DFT results

1. cubic HgEu(110) surface (Pm-3m), film thickness 5.4 Å: PBEsol+SOC magnetic moment 3.6 μ_B/atom
2. SrLaAg2Ge2 (P-3m1): DFT-PBEsol incompressibility 59 GPa
3. tetragonal Ni3PtSr2Sb4 (P-4m2), neutral Sb vacancy defect (site 2 of 3), relative to the pure elements, supercell of 30 atoms: BEEF-vdW (remark: doubtful: it includes the strain energy of another functional's geometry) energy of formation 1.1 eV
4. Co5Ni4Cu2Ag (Cm): MACE-MPA-0 (machine-learned potential) θD^el 394.6 K
5. hexagonal Y5Si3 (P63/mcm), substitutional Pb impurity at the Si site, on 1 of 12 sublattice sites: DFT-r2SCAN a-axis lattice constant 8.502 Å, c-axis lattice parameter 6.423 Å, doped-site bond distance d_avg, averaged over the 11 nearest neighbours 3.288 Å, change in average atomic volume 1.534 %
6. hexagonal vanadium diboride: WC DOS within ~0.4 eV of EF 0.398 states/eV per atom
7. ZrTi3Pt4Si4 (Pm), neutral Ti vacancy (site 1 of 3), 24-atom cell: v2-sregTM DOS within ~0.4 eV of EF 0.527 states/eV per atom
8. hexagonal In2PdIrMg4 (P-6m2), neutral Ir vacancy defect, relative to the pure elements, supercell of 32 atoms: DFT-r2SCAN energy of formation 1.9 eV
9. BaAu2Sn (R-3m): DFT-HSE06 theoretical Eg 0.0 eV
10. rhombohedral Tc2NaKCl12 (R-3m): DFT-PBEsol (remark: doubtful: the cell and its end members may not have kept one structure) enthalpy of mixing ΔH_mix from the R-3m end members KTcCl6 and NaTcCl6 -10.78 meV/atom
11. Ba2YbReO6 (Fm-3m), neutral O vacancy, 40-atom cell, from the pure elements: mBEEF (remark: doubtful: it includes the strain energy of another functional's geometry) energy of formation 6.1 eV
12. Mn4GeS8 (F-43m), (001) surface, 9.3 Å film: DFT-r2SCAN surface formation energy 0.2 J/m^2
13. InAl3P4 (R3m): DFT-r2SCAN a-axis lattice constant 3.946 Å, c-axis lattice parameter 38.75 Å
14. tetragonal Al2ZnNi2 (P4/mbm): PET-OMat-S (machine-learned potential) enthalpy of formation -0.4 eV per atom
15. W2Rh9Zn (P4/mmm), Pd substituting for Rh (site 4 of 4), 11.1% Pd: r²SCAN-L DOS within ~0.4 eV of EF 0.775 states/eV per atom
16. tetragonal Al3MgSr (I-4m2), neutral Mg on the Al site (4-fold site), relative to the pure elements, supercell of 45 atoms: DFT-PBEsol energy of formation 0.4 eV